r²SCAN+rVV10 gives Ti5Te6Se2 (space group C2/m, #12) a nearest neighbours (Ti–Se) of 2.50 Å and a nearest neighbours (Ti–Te) of 2.73 Å.
r²SCAN+rVV10 gives NiSe5 (space group Cmmm, #65) a nearest neighbours (Ni–Se) of 2.42 Å and a nearest neighbours (Se–Se) of 2.62 Å.
r²SCAN+rVV10 gives C4H6N4 (space group C2/c, #15) a nearest neighbours (H–N) of 1.02 Å, a nearest neighbours (C–H) of 1.08 Å and a nearest neighbours (C–N) of 1.33 Å.
r2SCAN meta-GGA predicts that tau-Ti3Co20B6 has a nearest neighbours (Co–B) of 2.07 Å and a nearest neighbours (Ti–Co) of 2.41 Å.
r2SCAN meta-GGA predicts that NbCo2B2 (space group I4/mmm, #139) has a nearest neighbours (B–B) of 1.85 Å, a nearest neighbours (Co–B) of 2.06 Å and a nearest neighbours (Nb–B) of 2.55 Å.
r²SCAN+rVV10 predicts that KAcNb6Cl18 (space group R3) has a nearest neighbours (Nb–Cl) of 2.45 Å, a nearest neighbours (Ac–Cl) of 2.86 Å and a nearest neighbours (K–Cl) of 3.28 Å.
r2SCAN meta-GGA gives Sc2Bi (space group I4/mmm) a nearest neighbours (Sc–Bi) of 3.00 Å and a nearest neighbours (Sc–Sc) of 3.06 Å.
r2SCAN meta-GGA predicts that silver lanthanum tungstate (space group C2/m, #12) has a nearest neighbours (W–O) of 1.77 Å, a nearest neighbours (Ag–O) of 2.35 Å and a nearest neighbours (La–O) of 2.41 Å.
r2SCAN meta-GGA predicts that Er4Pt9Al24 (space group P-1, #2) has a nearest neighbours (Pt–Al) of 2.49 Å and a nearest neighbours (Er–Al) of 3.05 Å.
r²SCAN+rVV10 gives NaTl3In4I8 (space group R-3m) a nearest neighbours (Na–I) of 3.31 Å, a nearest neighbours (In–I) of 3.42 Å and a nearest neighbours (Tl–I) of 3.45 Å.
r2SCAN meta-GGA gives Ba2Pd12Sn7 (space group P-3, #147) a nearest neighbours (Pd–Sn) of 2.65 Å and a nearest neighbours (Ba–Sn) of 3.45 Å.
r2SCAN meta-GGA gives TaAl4 (space group I4/m, #87) a nearest neighbours (Al–Al) of 2.68 Å and a nearest neighbours (Ta–Al) of 2.79 Å.
r2SCAN meta-GGA gives La3Pt4Zn7 (space group C2/m, #12) a nearest neighbours (Pt–Zn) of 2.57 Å and a nearest neighbours (La–Pt) of 3.00 Å.
r2SCAN meta-GGA predicts that Sc3PdAg2 (space group P4/mmm, #123) has a nearest neighbours (Sc–Pd) of 2.87 Å and a nearest neighbours (Sc–Ag) of 2.95 Å.
r²SCAN+rVV10 predicts that C9H16CuN2O7 (space group P-1, #2) has a nearest neighbours (H–O) of 0.97 Å, a nearest neighbours (N–H) of 1.02 Å, a nearest neighbours (H–C) of 1.08 Å, a nearest neighbours (C–O) of 1.24 Å, a nearest neighbours (N–C) of 1.34 Å and a nearest neighbours (Cu–O) of 1.95 Å.
r2SCAN meta-GGA gives DyTm5N6 (space group C2/m, #12) a nearest neighbours (Tm–N) of 2.38 Å and a nearest neighbours (Dy–N) of 2.42 Å.